Compound & Symmetry & Case & Functional & Remark & Result \\
\hline
(110) YTc4Ge2 surface & P42/mnm & - & RPBE & - & ΔE_N (RPBE) -0.51 eV \\
(0001) Tc3Co surface & P63/mmc & - & RPBE & - & ΔE_N (RPBE) -0.96 eV \\
(011) La2OsPtAl2 surface & Pmc21 & - & RPBE & - & ΔE_N (RPBE) -0.96 eV \\
Sc4Bi3Te & Cmmm & - & RPBE & - & ΔE_N (RPBE) 0.04 eV \\
Ta2TcB2 & Pmmn & (112) surface & RPBE & - & ΔE_N (RPBE) -1.56 eV \\
(10-1) Y5GaTe4 surface & C2/c & - & RPBE & - & ΔE_N (RPBE) -0.87 eV \\
Ca4N2F & R-3m & (0001) surface & RPBE & - & ΔE_N (RPBE) 0.98 eV \\
(001) Sc4Rh3Sn surface & Amm2 & - & RPBE & - & ΔE_N (RPBE) -0.56 eV \\
(001) Rh3Pd2Be3 surface & P4/mmm & - & RPBE & relaxed again to a volume 9% larger than its try's & ΔE_N (RPBE) -0.46 eV; ΔE_O (RPBE) 0.54 eV; ΔE_N* − ΔE_O* (RPBE) -1.00 eV \\
TaMoFeCoSi2 & Pmn21 & (120) surface & RPBE & - & ΔE_N (RPBE) -0.97 eV \\
(001) CaLaCoNiAl4 surface & P21/m & - & RPBE & - & ΔE_N (RPBE) -1.04 eV \\
YNiRh2B & P4/mmm & - & RPBE & −0.35 eV on another face & ΔE_N (RPBE) -0.95 eV \\
Sc5As4Te & Immm & (010) surface & RPBE & - & ΔE_N (RPBE) 0.82 eV \\
(01-15) La2Ni2S surface & R-3m & - & RPBE & - & ΔE_N (RPBE) -1.04 eV \\
(0001) WRu3 surface & P-6m2 & slab: large & RPBE & - & ΔE_N (RPBE) -1.07 eV; ΔE_O (RPBE) -0.41 eV; ΔE_N* − ΔE_O* (RPBE) -0.66 eV \\
(001) La4FeCo3Si4 surface & P-42m & - & RPBE & - & ΔE_N (RPBE) -0.77 eV \\
(111) L12 TiCo3 surface & Pm-3m & slab: large & RPBE & - & ΔE_N (RPBE) -1.16 eV \\
(001) Nd2Rh2Al surface & Immm & - & RPBE & - & ΔE_N (RPBE) -0.38 eV \\
(010) Sr6Rh surface & Pnma & - & RPBE & - & ΔE_N (RPBE) -0.57 eV \\
TiRh11 & P-3m1 & (0001) surface & RPBE & - & ΔE_N (RPBE) -0.12 eV; ΔE_O (RPBE) 0.60 eV; ΔE_N* − ΔE_O* (RPBE) -0.71 eV \\
Ca2Ir3Ga & R-3m & (0001) surface & RPBE & - & ΔE_N (RPBE) -1.08 eV \\
La11Se8S8 & P-4 & (001) surface & RPBE & - & ΔE_N (RPBE) 0.06 eV \\
Heusler MgNi2In & Fm-3m & (110) surface & RPBE & - & ΔE_N (RPBE) -0.22 eV; ΔE_O (RPBE) -0.44 eV; ΔE_N* − ΔE_O* (RPBE) 0.22 eV \\
(10-14) UHfC2 surface & R-3m & - & RPBE & - & ΔE_N (RPBE) -1.25 eV \\